Calculated properties

formula & space group & system & method & specific surface energy [J/m²] \\
\hline
VKCs2F6 & R-3m, no. 166 & (10-11) slab, top layer half a plane of K, then Cs & r²SCAN+U & 0.37 \\